Simulation summary

At the r²SCAN level, Sr₂CaNbO₆ (P2₁/c) shows a mean Bader basin volume (Sr) of 16.7 Å³, a mean Bader basin volume (Ca) of 11.2 Å³, a mean Bader basin volume (Nb) of 8.8 Å³ and a mean Bader basin volume (O) of 15.0 Å³. According to r2SCAN+rVV10, K₂CeHo₂S₆ (C2/m) has a mean Bader basin volume (K) of 21.8 Å³, a mean Bader basin volume (Ce) of 18.3 Å³, a mean Bader basin volume (Ho) of 15.3 Å³ and a mean Bader basin volume (S) of 34.0 Å³. At the r²SCAN level, CeIr2Si (I41/amd) shows a mean Bader basin volume (Ce) of 18.7 Å³, a mean Bader basin volume (Ir) of 22.7 Å³ and a mean Bader basin volume (Si) of 9.4 Å³. According to r²SCAN, Sc₂Zn₃Al₃ (Pmmm) has a mean Bader basin volume (Sc) of 11.4 Å³, a mean Bader basin volume (Zn) of 18.8 Å³ and a mean Bader basin volume (Al) of 18.0 Å³. At the r²SCAN level, Ca3Zn9Ge2 (Immm) shows a mean Bader basin volume (Ca) of 13.9 Å³, a mean Bader basin volume (Zn) of 18.9 Å³ and a mean Bader basin volume (Ge) of 23.1 Å³. According to r²SCAN, La2Pd3Si2 (C2/m) has a mean Bader basin volume (La) of 22.3 Å³, a mean Bader basin volume (Pd) of 20.6 Å³ and a mean Bader basin volume (Si) of 17.3 Å³. At the r²SCAN level, Nb₂VRu₃ (P4/mmm) shows a mean Bader basin volume (Nb) of 13.6 Å³, a mean Bader basin volume (V) of 9.0 Å³ and a mean Bader basin volume (Ru) of 17.9 Å³. At the r2SCAN+U level, Ba₄Nd₂Cu₂O₉ (P4̄n2) shows a mean Bader basin volume (Ba) of 23.9 Å³, a mean Bader basin volume (Nd) of 16.3 Å³, a mean Bader basin volume (Cu) of 10.3 Å³ and a mean Bader basin volume (O) of 14.3 Å³. At the r2SCAN+rVV10 level, AgSe₅ (Cc) shows a mean Bader basin volume (Ag) of 21.8 Å³ and a mean Bader basin volume (Se) of 28.8 Å³. At the r²SCAN level, Sc₅Se₇ (C2/m) shows a mean Bader basin volume (Sc) of 11.1 Å³ and a mean Bader basin volume (Se) of 30.2 Å³. According to r²SCAN, Cr₂Ni₅Rh₂ (P1̄) has a mean Bader basin volume (Cr) of 10.0 Å³, a mean Bader basin volume (Ni) of 11.3 Å³ and a mean Bader basin volume (Rh) of 15.1 Å³. At the r²SCAN level, ordered Sr₀.₅Ca₀.₅Sn (Pmc2₁) shows a mean Bader basin volume (Sr) of 21.9 Å³, a mean Bader basin volume (Ca) of 17.2 Å³ and a mean Bader basin volume (Sn) of 45.8 Å³.